DFT results

compound & symmetry & functional & result \\
\hline
RbGdO2 & R-3m & r²SCAN & electron DOS effective mass 1.3 m_e; effective DOS Nc (T = 300 K) 3.8e+19 cm⁻³; E(next same-spin CB) − E(lowest CB) 0.59 eV; mh 4.4 m_e; hole DOS effective mass 8.9 m_e; effective DOS Nv (T = 300 K) 6.6e+20 cm⁻³ \\
monoclinic AgZr(BO3)2 & C2/c & r²SCAN & electron DOS effective mass 9.8 m_e; effective DOS Nc (T = 300 K) 7.7e+20 cm⁻³; E(next same-spin CB) − E(lowest CB) 0.00 eV; mh 4.3 m_e; hole DOS effective mass 4.9 m_e; effective DOS Nv (T = 300 K) 2.7e+20 cm⁻³ \\
Zn2Sn2AsP3 & C2 & r²SCAN & electron DOS effective mass 0.083 m_e; effective DOS Nc (T = 300 K) 6e+17 cm⁻³; CB1–CB2 separation 0.49 eV; mh 0.41 m_e; hole DOS effective mass 0.79 m_e; effective DOS Nv (T = 300 K) 1.8e+19 cm⁻³ \\
tetragonal Pb2OF2 & P42/nmc & r²SCAN & electron DOS effective mass 0.55 m_e; effective DOS Nc (T = 300 K) 1e+19 cm⁻³; CB1–CB2 separation 0.66 eV; mh 5.1 m_e; hole DOS effective mass 9.6 m_e; effective DOS Nv (T = 300 K) 7.4e+20 cm⁻³ \\
monoclinic FeTe3O7Br & P21/c & r2SCAN+U & electron DOS effective mass 17 m_e; effective DOS Nc (T = 300 K) 1.7e+21 cm⁻³; E(next same-spin CB) − E(lowest CB) 0.00 eV; mh 2.2 m_e; hole DOS effective mass 2.8 m_e; effective DOS Nv (T = 300 K) 1.2e+20 cm⁻³ \\
monoclinic Sr2PtRhO6 & C2/m & r²SCAN & electron DOS effective mass 12 m_e; effective DOS Nc (T = 300 K) 1.1e+21 cm⁻³; E(next same-spin CB) − E(lowest CB) 0.28 eV; mh 1.9 m_e; hole DOS effective mass 4.2 m_e; effective DOS Nv (T = 300 K) 2.2e+20 cm⁻³ \\
monoclinic C4SBr4 & Pc & r2SCAN+rVV10 & electron DOS effective mass 1.6 m_e; effective DOS Nc (T = 300 K) 5e+19 cm⁻³; CB1–CB2 separation 0.15 eV; mh 6.0 m_e; hole DOS effective mass 11 m_e; effective DOS Nv (T = 300 K) 8.7e+20 cm⁻³ \\
K6GeBr8 & R-3 & r2SCAN+rVV10 & electron DOS effective mass 5.5 m_e; effective DOS Nc (T = 300 K) 3.2e+20 cm⁻³; CB1–CB2 separation 0.04 eV; mh 15 m_e; hole DOS effective mass 7.6 m_e; effective DOS Nv (T = 300 K) 5.3e+20 cm⁻³ \\
monoclinic Rb2BiHBr6 & Cm & r2SCAN+rVV10 & electron DOS effective mass 2.4 m_e; effective DOS Nc (T = 300 K) 9.1e+19 cm⁻³; CB1–CB2 separation 0.37 eV; mh 1.7 m_e; hole DOS effective mass 2.7 m_e; effective DOS Nv (T = 300 K) 1.1e+20 cm⁻³ \\
orthorhombic KUTaO6 & Imma & r²SCAN & electron DOS effective mass 23 m_e; effective DOS Nc (T = 300 K) 2.8e+21 cm⁻³; CB1–CB2 separation 0.00 eV; mh 2.4 m_e; hole DOS effective mass 5.4 m_e; effective DOS Nv (T = 300 K) 3.1e+20 cm⁻³ \\
tetragonal Rb2NbSCl5 & I4mm & r2SCAN+rVV10 & electron DOS effective mass 3.9 m_e; effective DOS Nc (T = 300 K) 1.9e+20 cm⁻³; CB1–CB2 separation 0.55 eV; mh 2.0 m_e; hole DOS effective mass 5.1 m_e; effective DOS Nv (T = 300 K) 2.9e+20 cm⁻³ \\
tetragonal lanthanum fluorosulfide (LaSF) & P4/nmm & r²SCAN & electron DOS effective mass 0.54 m_e; effective DOS Nc (T = 300 K) 9.9e+18 cm⁻³; CB1–CB2 separation 1.19 eV; mh 1.4 m_e; hole DOS effective mass 2.2 m_e; effective DOS Nv (T = 300 K) 8e+19 cm⁻³ \\
monoclinic RbAg2PSe2S2 & C2 & r2SCAN+rVV10 & electron DOS effective mass 0.27 m_e; effective DOS Nc (T = 300 K) 3.5e+18 cm⁻³; CB1–CB2 separation 1.47 eV; mh 0.47 m_e; hole DOS effective mass 0.50 m_e; effective DOS Nv (T = 300 K) 9e+18 cm⁻³ \\
tetragonal RbZnIn2Br5 & I4/mcm & r2SCAN+rVV10 & electron DOS effective mass 0.97 m_e; effective DOS Nc (T = 300 K) 2.4e+19 cm⁻³; CB1–CB2 separation 0.27 eV; mh 0.71 m_e; hole DOS effective mass 1.8 m_e; effective DOS Nv (T = 300 K) 5.8e+19 cm⁻³ \\
cubic Cs2NiCdH6 & Fm-3m & r²SCAN & electron DOS effective mass 8.2 m_e; effective DOS Nc (T = 300 K) 5.9e+20 cm⁻³; CB1–CB2 separation 0.00 eV; mh 0.40 m_e; hole DOS effective mass 1.2 m_e; effective DOS Nv (T = 300 K) 3.3e+19 cm⁻³ \\
AuF3 & P6122 & r2SCAN+rVV10 & electron DOS effective mass 5.2 m_e; effective DOS Nc (T = 300 K) 3e+20 cm⁻³; CB1–CB2 separation 0.00 eV; mh 6.4 m_e; hole DOS effective mass 13 m_e; effective DOS Nv (T = 300 K) 1.2e+21 cm⁻³ \\
monoclinic xenon fluoride nitrate (XeNO3F) & P21/c & r2SCAN+rVV10 & electron DOS effective mass 4.7 m_e; effective DOS Nc (T = 300 K) 2.5e+20 cm⁻³; CB1–CB2 separation 0.00 eV; mh 10 m_e; hole DOS effective mass 8.7 m_e; effective DOS Nv (T = 300 K) 6.4e+20 cm⁻³ \\
C14H8F6N2 & P21/c & r2SCAN+rVV10 & electron DOS effective mass 11 m_e; effective DOS Nc (T = 300 K) 9e+20 cm⁻³; CB1–CB2 separation 0.00 eV; hole DOS effective mass 32 m_e; effective DOS Nv (T = 300 K) 4.5e+21 cm⁻³; energy offset between the first and second valence bands 0.00 eV \\
triclinic KGdCl4 & P-1 & r2SCAN+rVV10 & electron DOS effective mass 40 m_e; effective DOS Nc (T = 300 K) 6.3e+21 cm⁻³; E(next same-spin CB) − E(lowest CB) 0.02 eV; mh 4.3 m_e; hole DOS effective mass 5.6 m_e; effective DOS Nv (T = 300 K) 3.3e+20 cm⁻³ \\
RbCdGeAs2 & P-1 & r2SCAN+rVV10 & electron DOS effective mass 0.60 m_e; effective DOS Nc (T = 300 K) 1.2e+19 cm⁻³; CB1–CB2 separation 0.39 eV; mh 0.92 m_e; hole DOS effective mass 1.9 m_e; effective DOS Nv (T = 300 K) 6.5e+19 cm⁻³ \\
CsPaN2 & R-3m & r²SCAN & electron DOS effective mass 1.6 m_e; effective DOS Nc (T = 300 K) 5e+19 cm⁻³; CB1–CB2 separation 1.14 eV; mh 0.85 m_e; hole DOS effective mass 3.0 m_e; effective DOS Nv (T = 300 K) 1.3e+20 cm⁻³ \\
monoclinic TlFeVSe3 & P21/m & r²SCAN & electron DOS effective mass 7.9 m_e; effective DOS Nc (T = 300 K) 5.5e+20 cm⁻³; E(next same-spin CB) − E(lowest CB) 0.00 eV; mh 3.2 m_e; hole DOS effective mass 7.4 m_e; effective DOS Nv (T = 300 K) 5.1e+20 cm⁻³ \\
orthorhombic Cu2In2O5 & Pna21 & r²SCAN & electron DOS effective mass 0.32 m_e; effective DOS Nc (T = 300 K) 4.6e+18 cm⁻³; E(next same-spin CB) − E(lowest CB) 0.31 eV; mh 6.7 m_e; hole DOS effective mass 6.8 m_e; effective DOS Nv (T = 300 K) 4.5e+20 cm⁻³ \\
cubic Rb2MnBr6 & Fm-3m & r2SCAN+U+rVV10 & electron DOS effective mass 4.3 m_e; effective DOS Nc (T = 300 K) 2.3e+20 cm⁻³; E(next same-spin CB) − E(lowest CB) 0.32 eV; mh 1.4 m_e; hole DOS effective mass 5.4 m_e; effective DOS Nv (T = 300 K) 3.2e+20 cm⁻³ \\
monoclinic Ag3Sc(PO4)2 & C2/m & r²SCAN & electron DOS effective mass 0.63 m_e; effective DOS Nc (T = 300 K) 1.3e+19 cm⁻³; CB1–CB2 separation 2.24 eV; mh 6.5 m_e; hole DOS effective mass 13 m_e; effective DOS Nv (T = 300 K) 1.2e+21 cm⁻³ \\
thortveitite-type scandium pyrogermanate & - & r²SCAN & electron DOS effective mass 2.8 m_e; effective DOS Nc (T = 300 K) 1.2e+20 cm⁻³; CB1–CB2 separation 0.26 eV; mh 6.6 m_e; hole DOS effective mass 12 m_e; effective DOS Nv (T = 300 K) 1e+21 cm⁻³ \\
monoclinic LiAuP2 & Cc & r²SCAN & electron DOS effective mass 0.64 m_e; effective DOS Nc (T = 300 K) 1.3e+19 cm⁻³; CB1–CB2 separation 1.17 eV; mh 0.39 m_e; hole DOS effective mass 1.2 m_e; effective DOS Nv (T = 300 K) 3.3e+19 cm⁻³ \\
Cs2SnS4 & C2/m & r2SCAN+rVV10 & electron DOS effective mass 1.3 m_e; effective DOS Nc (T = 300 K) 3.6e+19 cm⁻³; CB1–CB2 separation 0.25 eV; mh 1.1 m_e; hole DOS effective mass 2.4 m_e; effective DOS Nv (T = 300 K) 9.2e+19 cm⁻³ \\
KLaSiTe4 & P21 & r2SCAN+rVV10 & electron DOS effective mass 2.4 m_e; effective DOS Nc (T = 300 K) 9.4e+19 cm⁻³; CB1–CB2 separation 0.19 eV; mh 0.65 m_e; hole DOS effective mass 1.4 m_e; effective DOS Nv (T = 300 K) 4.2e+19 cm⁻³ \\
triclinic C14H9CuN6S & P-1 & r2SCAN+rVV10 & electron DOS effective mass 3.3 m_e; effective DOS Nc (T = 300 K) 1.5e+20 cm⁻³; CB1–CB2 separation 0.04 eV; mh 4.5 m_e; hole DOS effective mass 4.8 m_e; effective DOS Nv (T = 300 K) 2.7e+20 cm⁻³ \\
Li2ScNpTe4 & P2/m & r2SCAN+rVV10 & electron DOS effective mass 0.53 m_e; effective DOS Nc (T = 300 K) 9.7e+18 cm⁻³; E(next same-spin CB) − E(lowest CB) 0.03 eV; energy separation to the opposite-spin conduction band minimum 0.20 eV; mh 0.48 m_e; hole DOS effective mass 0.65 m_e \\
monoclinic FeScF5 & P21/c & r2SCAN+U & electron DOS effective mass 19 m_e; effective DOS Nc (T = 300 K) 2.1e+21 cm⁻³; E(next same-spin CB) − E(lowest CB) 0.04 eV; hole DOS effective mass 23 m_e; effective DOS Nv (T = 300 K) 2.9e+21 cm⁻³; splitting between the top valence band and the next same-spin band 0.04 eV \\